Simulation summary

Within r2SCAN+D3(BJ)-ATM+SOC, a nanosheet of monoclinic Pt4HfS4Se6 (Cm) (2-layer slab) (remark: doubtful) is found to have an ionization potential of 5.4 eV. The (100) facet of orthorhombic germanium dioxide (Pnma) (4.8 Å thin film) was studied in PBEsol+D3, where its ionization potential equals 7.2 eV. Within r2SCAN, a sheet of Mn2GeI6 is found to have an ionization potential of 6.1 eV. Within PBEsol, a nanosheet of Pt3Se4Te2 (remark: doubtful) is found to have an ionization potential of 5.0 eV. A sheet of PtS2 (R-3m) (2 layers) was studied in TASK, where its ionization potential equals 6.3 eV. Within MS2, the (10-10) facet of trigonal barium magnesium iron hydride (BaMg2FeH8) (P-3m1) (7.8 Å thin film) is found to have an ionization potential of 4.2 eV. The (100) surface of In2PSb (Ima2) (10.9 Å film) was studied in r2SCAN, where its ionization potential equals 5.0 eV. Within PBEsol, the (10-10) facet of rhombohedral nickel gallium fluoride (NiGaF6) (R-3) (4.2 Å thin film) is found to have an ionization potential of 8.9 eV.